Computed values

We ran PBE+U on monoclinic Cs4K2Co2O5 (C2/m) and found that its formation enthalpy is -1.39 eV/atom.
We ran PBE on HfWO5 (Pmn21) and found that its formation enthalpy is -2.65 eV/atom.